Computed values

crystal  symmetry  case  theory  result
Ca4 Pd3 Rh1  P4/mmm  neutral rhodium-on-palladium antisite (Rh_Pd) (site 2 of 3), 32-atom host supercell, chemical potentials taken from the elemental phases  DFT (r2SCAN)  ΔEf 0.75 eV
Al2 Mo1 N4 W1  P3m1  (112̄0)-oriented surface, t_film = 6.0 Å  DFT-PBEsol  electron affinity χ 3.69 eV